Calculated properties

Formula & Space group & Functional & Small-sphere absorption in water over the 400–700 nm range [μm²/μm³] & Small-sphere absorption in water over the 700–1350 nm range [μm²/μm³] \\
\hline
Ba$_2$NiAs$_3$ & Fmmm, no. 69 & r2SCAN+rVV10 & 18 & 6.8 \\
VPdPt$_2$ & P4/mmm, no. 123 & r2SCAN & 8.2 & 3.3 \\
Zr$_2$PdSb & P2$_1$/m, no. 11 & r2SCAN & 14 & 7.2 \\
SrPt & Pnma, no. 62 & r2SCAN & 16 & 5.0 \\
LaCuZn & C2/m, no. 12 & r2SCAN & 21 & 4.7 \\
Ca$_2$Co$_2$RhIr$_2$B$_4$ & Fmmm, no. 69 & r2SCAN & 18 & 6.0 \\
CeNi$_4$Si & Cmmm, no. 65 & r2SCAN & 17 & 3.6 \\
BaCd2SbAs & P3m1 & r2SCAN+rVV10 & 7.5 & 1.1 \\
AgMn$_2$S$_4$ & Fd-3m, no. 227 & r2SCAN & 16 & 11 \\
NaV$_2$Cl$_6$ & C2/m, no. 12 & r2SCAN+U & 1.3 & 0.29 \\
Sc$_3$Ir & Pnma, no. 62 & r2SCAN & 16 & 6.1 \\
PrAuGe & P6$_3$mc, no. 186 & r2SCAN & 18 & 3.1 \\
CaRuIn$_4$ & Cmcm, no. 63 & r2SCAN & 18 & 4.9 \\
BaSr$_2$In$_2$ & P4/mbm, no. 127 & r2SCAN & 46 & 5.3 \\
Ti$_2$Mo$_3$Si$_4$ & P2$_1$/c, no. 14 & r2SCAN & 15 & 5.6 \\
YbNi$_4$P$_2$ & P4$_2$/mnm, no. 136 & r2SCAN & 24 & 6.1 \\
SrCu$_4$P$_2$ & R-3m, no. 166 & r2SCAN & 14 & 3.0 \\
SrPd$_4$Ga$_6$ & P-6m2, no. 187 & r2SCAN & 22 & 3.2 \\
La$_3$YAl$_8$ & P3m1, no. 156 & r2SCAN & 12 & 4.2 \\
ScTiSi & P-62m, no. 189 & r2SCAN & 15 & 5.6 \\
RhCuAl2 & P4/mmm & r2SCAN & 25 & 4.7 \\
Y$_8$Si$_3$SeS$_4$ & R-3m, no. 166 & r2SCAN & 18 & 10 \\
TlCu$_4$S$_3$ & P4/mmm, no. 123 & r2SCAN & 8.1 & 4.8 \\
ScRh2B2 & I4/mmm & r2SCAN & 17 & 5.2 \\
HfGa$_2$ & I4$_1$/amd, no. 141 & r2SCAN & 10 & 4.9 \\
Sr$_4$Pd$_3$Ga & Pmm2, no. 25 & r2SCAN & 28 & 8.2 \\
Sr2InSn & P21/m & r2SCAN & 15 & 5.5 \\
Sc$_4$Pt$_2$Cu & R-3m, no. 166 & r2SCAN & 24 & 7.2 \\
Sc$_2$Nb$_2$C$_3$ & C2/m, no. 12 & r2SCAN & 15 & 7.1 \\
Pt8InGa2 & C2/m & r2SCAN & 17 & 4.2 \\
HoIrGe$_2$ & Immm, no. 71 & r2SCAN & 12 & 7.4 \\
LaPd$_2$In$_5$ & Immm, no. 71 & r2SCAN & 15 & 4.2 \\